DFT results

the gas-phase dissociative electron attachment e⁻ + CH2CN → CHCN⁻ + H, parent molecule: cyanomethyl radical
functional: PBE0-D3(BJ)//ωB97X-D3(BJ)
remark: not checked against measurements
thermochemical threshold at 0 K: 2.41 eV

gas-phase dissociative electron attachment e⁻ + InCl2(NEt2) → InCl2 + NEt2⁻
functional: r2SCAN-D4//ωB97X-D3(BJ)
remark: not checked against measurements
thermochemical threshold at 0 K: 1.49 eV

gas-phase dissociative electron attachment e⁻ + GeMe3(OSiH3) → GeMe2(OSiH3)⁻ + CH3
functional: r2SCAN-D4//ωB97X-D3(BJ)
remark: not checked against measurements
thermochemical threshold at 0 K: 1.41 eV

the gas-phase ion-pair formation e⁻ + Rh(SiH3)(CO)4 → Rh(CO)4⁺ + SiH3⁻ + e⁻
functional: ωB97M-V//ωB97X-D3(BJ)
remark: not checked against measurements
thermochemical threshold at 0 K: 7.72 eV